DFT results

With LDA (VWN), we obtain for Ni$_5$Ta$_3$ (Cmmm) a mean density of states in a window of roughly ±0.2 eV centred on E$_F$ of 0.616 states/eV per atom.

Calculations on LaCoSn6 (P4/mmm) (at 1.5 GPa) with OFR2 yield a mean density of states in a window of roughly ±0.2 eV centred on E$_F$ of 0.803 states/eV per atom.

With DFT-PBEsol, we obtain for Au$_2$Ba (P6/mmm) a mean density of states in a window of roughly ±0.2 eV centred on E$_F$ of 0.325 states/eV per atom, a Fermi velocity averaged over the Fermi surface of 6.802 10⁵ m/s, a Voigt–Reuss–Hill shear modulus of 18.03 GPa, a Hill Young's modulus E$_H$ of 48.64 GPa, an elastic tensor component C$_{11}$ of 102.7 GPa and an elastic tensor component C$_{12}$ of 74.47 GPa.

With optB88-vdW, we obtain for BaGa$_6$Ru (P4/mmm) a mean density of states in a window of roughly ±0.2 eV centred on E$_F$ of 0.435 states/eV per atom.

With DFT (LDA), we obtain for Bi$_4$Hg$_5$Sr (P$\bar{3}$m1) a mean density of states in a window of roughly ±0.2 eV centred on E$_F$ of 0.391 states/eV per atom.

With DFT-r2SCAN, we obtain for Nb3TaTi4 (P4/mmm) (on the lattice of Nb3TaMo4) a mean density of states in a window of roughly ±0.2 eV centred on E$_F$ of 1.810 states/eV per atom.

With DFT (LDA), we obtain for N$_3$Ti$_4$ (I4/mmm) a mean density of states in a window of roughly ±0.2 eV centred on E$_F$ of 0.523 states/eV per atom.

With optB88-vdW, we obtain for C$_3$Cr$_2$V$_2$ (C2/m) (+1.5% (001) biaxial strain) a mean density of states in a window of roughly ±0.2 eV centred on E$_F$ of 0.704 states/eV per atom.

Calculations on CaC2-type yttrium dicarbide (+2% uniaxial strain parallel to [110]) with DFT (LDA) yield a mean density of states in a window of roughly ±0.2 eV centred on E$_F$ of 0.239 states/eV per atom, a Fermi velocity averaged over the Fermi surface of 9.815 10⁵ m/s, an E$_{strain}$ of 3.603 meV/atom and a uniaxial tensile stress (negative in compression) of 4.410 GPa.

Calculations on MnPd$_8$ (I4/mmm) (-0.5% (110) biaxial strain) with DFT-PBEsol yield a mean density of states in a window of roughly ±0.2 eV centred on E$_F$ of 1.405 states/eV per atom, an electron spin polarization in an energy window around E$_F$ of 14.75 %, a largest single-site spin moment (m$_{max}$) of 3.873 μB, an E$_{strain}$ of 0.376 meV/atom and a half-trace of the in-plane stress tensor (compression negative) of -0.846 GPa.

With DFT-PBEsol, we obtain for C$_3$Ge$_3$Sn$_4$ (R3m) a mean density of states in a window of roughly ±0.2 eV centred on E$_F$ of 0.315 states/eV per atom.

Calculations on 1T-PdSe2 (P-3m1) with WC yield a mean density of states in a window of roughly ±0.2 eV centred on E$_F$ of 0.421 states/eV per atom and a Fermi velocity averaged over the Fermi surface of 5.752 10⁵ m/s.

With HSE12s+SOC, we obtain for ScSi2 (Cmcm) a mean density of states in a window of roughly ±0.2 eV centred on E$_F$ of 0.309 states/eV per atom.

Calculations on MoN$_2$Ti (R$\bar{3}$m) with DFT (LDA) yield a mean density of states in a window of roughly ±0.2 eV centred on E$_F$ of 0.562 states/eV per atom and a Fermi velocity averaged over the Fermi surface of 5.233 10⁵ m/s.

Calculations on HfCoC2 (P4/nmm) with DFT-PBEsol yield a mean density of states in a window of roughly ±0.2 eV centred on E$_F$ of 0.445 states/eV per atom.

Calculations on Mo$_8$Pd (I4/mmm) with DFT-HSE06 yield a mean density of states in a window of roughly ±0.2 eV centred on E$_F$ of 0.689 states/eV per atom.

With DFT-PBEsol, we obtain for Hf$_3$N$_2$Ti (Amm2) (-0.5% (001) biaxial strain) a mean density of states in a window of roughly ±0.2 eV centred on E$_F$ of 0.436 states/eV per atom, an E$_{strain}$ of 1.140 meV/atom and a half-trace of the in-plane stress tensor (compression negative) of -2.466 GPa.

Calculations on Cu$_5$NiPt$_4$ (P4/mmm) (+1% (001) biaxial strain) with DFT (LDA) (remark: doubtful) yield a mean density of states in a window of roughly ±0.2 eV centred on E$_F$ of 1.149 states/eV per atom and a largest single-site spin moment (m$_{max}$) of 0.000 μB.

Calculations on NiRu$_5$ (Cmmm) with DFT (LDA) yield a mean density of states in a window of roughly ±0.2 eV centred on E$_F$ of 0.997 states/eV per atom.

Calculations on BaFeO$_6$Rh (P312) with DFT (LDA) yield a mean density of states in a window of roughly ±0.2 eV centred on E$_F$ of 0.327 states/eV per atom, an electron spin polarization in an energy window around E$_F$ of 29.71 % and a largest single-site spin moment (m$_{max}$) of 1.598 μB.

With r²SCAN+rVV10, we obtain for IrPdPt$_2$Si$_4$ (Pm) (ε = -2.4% along [001], all other strain components zero) a mean density of states in a window of roughly ±0.2 eV centred on E$_F$ of 0.210 states/eV per atom.

Calculations on In5As2Sb3 (R3m) with vdW-DF-cx yield a mean density of states in a window of roughly ±0.2 eV centred on E$_F$ of 0.049 states/eV per atom.

Calculations on CdO$_3$V (I4/mcm) with PBEsol+SOC yield a mean density of states in a window of roughly ±0.2 eV centred on E$_F$ of 0.436 states/eV per atom, a largest single-site spin moment (m$_{max}$) of 0.206 μB and a largest absolute orbital contribution to an atom's magnetic moment of 0.004 μB.

With SCAN, we obtain for TiVO4 (I-4m2) a mean density of states in a window of roughly ±0.2 eV centred on E$_F$ of 0.530 states/eV per atom, an electron spin polarization in an energy window around E$_F$ of 99.97 % and a largest single-site spin moment (m$_{max}$) of 1.046 μB.